DFT results

We ran TASK on a gallium dangling bond back-bonded to three N atoms with an S atom added, near the interface of Si3N4 on the polar faces of GaN (in the GaN, 0.6 Å away from interface 1 with Si3N4, gallium face (0001)) (remark: one site in one model; the glass itself may hold the carrier; a lower structure may be missing; the passivant also bonds to other atoms; its rebonding leaves an atom further out short of a bond; the same calculation in HSE06 missed its lab check) and found that its trap energy ET − EV for the +2/+1 transition, with respect to the GaN valence band is 0.29 eV.
We ran r²SCAN on a Ga vacancy near the interface of SiO2 on the polar faces of GaN (3.3 Å deep in GaN from interface 1, the Ga-polar (0001) face of GaN in contact with SiO2, 4-fold N coordinated) (remark: one site in one model; the same calculation in HSE06 missed its lab check) and found that its trap energy ET − EV for the 0/-1 transition, with respect to the GaN valence band is 0.60 eV.
When a Ga vacancy near the interface of pseudomorphic Al0.25Ga0.75N on GaN(0001) (1.0 Å into the Al0.25Ga0.75N from interface 2, the N face, (000-1), of GaN against Al0.25Ga0.75N, at a site bonded to 4 N) is calculated with HSE06 (remark: one site in one model; this method missed its lab check), the trap energy ET − EV for the 0/-1 transition, with respect to the GaN valence band is 1.36 eV, the (0/-1) charge transition level below the CBM of GaN is 1.86 eV, the trap energy ET − EV for the 0/-1 transition, with respect to the Al0.25Ga0.75N valence band is 1.57 eV, the (0/-1) charge transition level below the CBM of Al0.25Ga0.75N is 2.14 eV, the trap energy ET − EV for the -1/-2 transition, with respect to the GaN valence band is 1.75 eV and the (-1/-2) charge transition level below the CBM of GaN is 1.46 eV.
We ran r²SCAN on interstitial H near the interface of Al2SiO5 on GaN(0001) (5.1 Å into the GaN from interface 2, the N face, (000-1), of GaN against Al2SiO5, bonded to 1 N at charge +1, bonded to 3 Ga at charge -1) (remark: one site in one model; one charge is only metastable; the same calculation in HSE06 missed its lab check) and found that its trap energy ET − EV for the +1/0 transition, with respect to the GaN valence band is 3.71 eV and its trap energy ET − EV for the +1/-1 transition, with respect to the GaN valence band is 2.58 eV.